Simulation summary

- PbF2 (β polymorph), (111) surface, reaction Pb* + 2 F* + 2 H2(g) → Pb vacancy + PbH2(g) + 2 HF(g) at a top Pb atom (originally bonded to 7 F), 1.35 nm^2 surface supercell: RPBE//r2SCAN+rVV10 (remark: r2SCAN+rVV10 missed its lab check on which materials etch; may include a rearrangement of the surface; the vacancy's form may be peculiar to r2SCAN+rVV10) overall reaction energy per atom removed 5.03 eV
- F-terminated m-ZrO2(-111) (18.0 F nm⁻²), reaction Zr* + 4 F* + 4 Ga(NMe2)3(g) → Zr vacancy + Zr(NMe2)4(g) + 4 GaF(NMe2)2(g) at a top Zr atom (originally bonded to 6 F; already out on the surface, 6.4 Å from its lattice site), 1.33 nm² cell of a rebuilt version of the surface: HSE06-D3(BJ)//r2SCAN+rVV10 (remark: r2SCAN+rVV10 missed its lab check on which materials etch; the surface has many rebuilt forms, and lower ones may exist; the surface is metastable, as it has a lower form) overall reaction energy per atom removed 4.36 eV
- HfF4(100) slab with one more HfF4 unit, reaction Hf* + 4 F* + 3 CH3OH(g) → HfF(OCH3)3(g) + 3 HF(g) at the added Hf atom (originally bonded to 6 F), 1.52 nm^2 surface supercell: HSE06-D3(BJ)//r2SCAN+rVV10 (remark: r2SCAN+rVV10 missed its lab check on which materials etch) overall reaction energy per atom removed 2.87 eV
- bulk CuCl (F-43m), etch reaction CuCl(s) + dmpe(g) → CuCl(dmpe)(g) (dmpe = 1,2-bis(dimethylphosphino)ethane): HSE06-D3(BJ)//r2SCAN+rVV10 (remark: only r2SCAN+rVV10 has a lab check's verdict) overall reaction energy per atom removed -0.11 eV
- bulk solid FeF3 (R-3c), etch reaction FeF3(s) + 2 Hhfac(g) → FeF(hfac)2(g) + 2 HF(g): HSE06-D3(BJ)//r2SCAN+rVV10 (remark: only r2SCAN+rVV10 has a lab check's verdict) overall reaction energy per atom removed 1.42 eV
- fluorinated alpha-Al2O3(0001), 15.3 F/nm², reaction Al* + 3 F* + CH3SH(g) → Al vacancy + AlF2(SCH3)(g) + HF(g) at a top Al atom (originally bonded to 3 O and 3 F), 1.37 nm^2 surface supercell: HSE06-D3(BJ)//r2SCAN+rVV10 (remark: r2SCAN+rVV10 missed its lab check on which materials etch) overall reaction energy per atom removed 5.23 eV
- CoCl2(10-14) with one added CoCl2 unit, reaction Co* + 2 Cl* + HBr(g) → CoClBr(g) + HCl(g) at the added Co atom (originally bonded to 4 Cl), 1.49 nm² cell: RPBE//r2SCAN+rVV10 (remark: r2SCAN+rVV10 missed its lab check on which materials etch; its electronic state is in doubt) overall reaction energy per atom removed 0.20 eV
- fluorinated anatase TiO2(101) at 10.3 F/nm², reaction Ti* + 4 F* + HNMe2(g) → Ti vacancy + TiF3(NMe2)(g) + HF(g) at a top Ti atom (originally bonded to 4 O and 2 F), 1.16 nm^2 surface supercell: rev-vdW-DF2//r2SCAN+rVV10 (remark: r2SCAN+rVV10 missed its lab check on which materials etch) overall reaction energy per atom removed 3.64 eV
- bulk CaF2 (Fm-3m), etch reaction CaF2(s) + 2 CH3OH(g) → Ca(OCH3)2(g) + 2 HF(g): r2SCAN+rVV10 overall reaction energy per atom removed 5.95 eV
- bulk ScF3 (Pm-3m), etch reaction ScF3(s) + 2 THF(g) → ScF3(THF)2(g): RPBE//r2SCAN+rVV10 (remark: only r2SCAN+rVV10 has a lab check's verdict) overall reaction energy per atom removed 1.00 eV
- bulk YF3 (Pnma), etch reaction YF3(s) + 3 HCOOH(g) → Y(HCOO)3(g) + 3 HF(g): ωB97M-V//r2SCAN+rVV10 (remark: only r2SCAN+rVV10 has a lab check's verdict) overall reaction energy per atom removed 4.14 eV
- (111) surface of CdF2, reaction Cd* + 2 F* + SiH4(g) → Cd vacancy + CdHF(g) + SiH3F(g) at a top Cd atom (originally bonded to 7 F), 1.50 nm^2 surface supercell: RPBE//r2SCAN+rVV10 (remark: r2SCAN+rVV10 missed its lab check on which materials etch) overall reaction energy per atom removed 1.37 eV
- bulk solid SrF2 (Fm-3m), etch reaction SrF2(s) + iPrOH(g) → SrF(OiPr)(g) + HF(g): HSE06-D3(BJ)//r2SCAN+rVV10 (remark: only r2SCAN+rVV10 has a lab check's verdict) overall reaction energy per atom removed 5.24 eV
- (110) surface of CoF2, reaction Co* + 2 F* + 2 Al(CH3)3(g) → Co vacancy + Co(CH3)2(g) + 2 AlF(CH3)2(g) at a top Co atom (originally bonded to 5 F), 1.25 nm^2 surface supercell: rev-vdW-DF2//r2SCAN+rVV10 (remark: r2SCAN+rVV10 missed its lab check on which materials etch; its electronic state is in doubt) overall reaction energy per atom removed 1.93 eV
- (10-10) surface of LaCl3, reaction La* + 3 Cl* + 2 HNMe2(g) → La vacancy + LaCl(NMe2)2(g) + 2 HCl(g) at a top La atom (originally bonded to 8 Cl), 1.96 nm^2 surface supercell: rev-vdW-DF2//r2SCAN+rVV10 (remark: r2SCAN+rVV10 missed its lab check on which materials etch) overall reaction energy per atom removed 7.07 eV
- ZrF4 (amorphous), reaction Zr* + 4 F* + C2H6(g) → Zr vacancy + ZrF3(C2H5)(g) + HF(g) at a top Zr atom (originally bonded to 6 F), 1.39 nm^2 surface supercell: HSE06-D3(BJ)//r2SCAN+rVV10 (remark: r2SCAN+rVV10 missed its lab check on which materials etch; one site of one small amorphous model) overall reaction energy per atom removed 5.06 eV
- ZnF2(101), reaction Zn* + 2 F* + HCl(g) → Zn vacancy + ZnFCl(g) + HF(g) at a top Zn atom (originally bonded to 5 F), 1.32 nm² cell: r2SCAN+rVV10 (remark: this method missed its lab check on which materials etch) overall reaction energy per atom removed 3.05 eV
- alpha-AlF3 (01-12), 6-fold coordinated site, reaction Al* + 3 F* + 2 Sn(acac)2(g) → Al vacancy + AlF(acac)2(g) + 2 SnF(acac)(g) at a top Al atom (originally bonded to 6 F), 1.92 nm^2 surface supercell: HSE06-D3(BJ)//r2SCAN+rVV10 (remark: r2SCAN+rVV10 missed its lab check on which materials etch) overall reaction energy per atom removed 3.74 eV
- fluorine-terminated rutile SnO2(110) at 9.3 F nm⁻², reaction Sn* + 4 F* + 4 HBr(g) → Sn vacancy + SnBr4(g) + 4 HF(g) at a top Sn atom (originally bonded to 5 O and 1 F), 1.29 nm^2 surface supercell: r2SCAN+rVV10 (remark: this method missed its lab check on which materials etch; sensitive to the slab's thickness) overall reaction energy per atom removed 3.80 eV
- bulk solid LiF (Fm-3m), etch reaction LiF(s) + 2 NMe3(g) → LiF(NMe3)2(g): rev-vdW-DF2//r2SCAN+rVV10 (remark: only r2SCAN+rVV10 has a lab check's verdict) overall reaction energy per atom removed 1.19 eV
- bulk solid SnF4 (I4/mmm), etch reaction SnF4(s) + 4 CH3SH(g) → Sn(SCH3)4(g) + 4 HF(g): r2SCAN+rVV10 overall reaction energy per atom removed 1.57 eV
- bulk solid MnCl2 (R-3m), etch reaction MnCl2(s) + 2 CNCH3(g) → MnCl2(CNCH3)2(g): ωB97M-V//r2SCAN+rVV10 (remark: only r2SCAN+rVV10 has a lab check's verdict) overall reaction energy per atom removed 0.81 eV
- (10-14) surface of FeCl2, reaction Fe* + 2 Cl* + Hhfac(g) → Fe vacancy + FeCl(hfac)(g) + HCl(g) at a top Fe atom (originally bonded to 5 Cl), 1.50 nm^2 surface supercell: rev-vdW-DF2//r2SCAN+rVV10 (remark: r2SCAN+rVV10 missed its lab check on which materials etch; includes a rearrangement of the surface; its electronic state is in doubt; the vacancy's form may be peculiar to r2SCAN+rVV10) overall reaction energy per atom removed 1.13 eV
- HfOF2 (amorphous), reaction Hf* + 4 F* + pyridine(g) → Hf vacancy + HfF4(py)(g) (py = pyridine) at a top Hf atom (originally bonded to 6 F), 1.39 nm^2 surface supercell: ωB97M-V//r2SCAN+rVV10 (remark: not checked against measurements; one site of one small amorphous model) overall reaction energy per atom removed 1.87 eV
- bulk MgF2 (P42/mnm), etch reaction MgF2(s) + 2 iPrOH(g) → Mg(OiPr)2(g) + 2 HF(g): HSE06-D3(BJ)//r2SCAN+rVV10 (remark: only r2SCAN+rVV10 has a lab check's verdict) overall reaction energy per atom removed 5.50 eV
- (110) surface of α-PdCl2, reaction Pd* + 2 Cl* + 2 H2O(g) → Pd vacancy + Pd(OH)2(g) + 2 HCl(g) at a top Pd atom (originally bonded to 4 Cl), 1.55 nm^2 surface supercell: RPBE//r2SCAN+rVV10 (remark: r2SCAN+rVV10 missed its lab check on which materials etch) overall reaction energy per atom removed 3.97 eV
- Ga2O3(010) (β phase, bare surface), reaction Ga* + 3 HCl(g) + 2 PEt3(g) → Ga vacancy holding 3 H + GaCl3(PEt3)2(g) at a top Ga atom (originally bonded to 3 O), 1.37 nm^2 surface supercell: rev-vdW-DF2//r2SCAN+rVV10 (remark: not checked against measurements; the surface is metastable, as it has a lower form) overall reaction energy per atom removed -5.89 eV
- GaF3(01-12) at its sixfold site, reaction Ga* + 3 F* + 2 CH3OH(g) → Ga vacancy + GaF(OCH3)2(g) + 2 HF(g) at a top Ga atom (originally bonded to 6 F), 2.01 nm² cell: r2SCAN+rVV10 (remark: this method missed its lab check on which materials etch) overall reaction energy per atom removed 5.14 eV
- bulk CuO (P21/c), etch reaction CuO(s) + 2 Hacnac(g) → Cu(acnac)2(g) + H2O(g) (acnac = 4-iminopent-2-en-2-olate): r2SCAN+rVV10 (remark: r2SCAN+rVV10 distorts this crystal's cell) overall reaction energy per atom removed 0.10 eV
- bulk NiF2 (P42/mnm), etch reaction NiF2(s) + 2 NH3(g) → NiF2(NH3)2(g): r2SCAN+rVV10 (remark: a structure isn't fully relaxed; another spin state is close in energy) overall reaction energy per atom removed 1.04 eV
- bulk solid CrF3 (R-3c), etch reaction CrF3(s) + CH4(g) → CrF2(CH3)(g) + HF(g): ωB97M-V//r2SCAN+rVV10 (remark: only r2SCAN+rVV10 has a lab check's verdict) overall reaction energy per atom removed 5.12 eV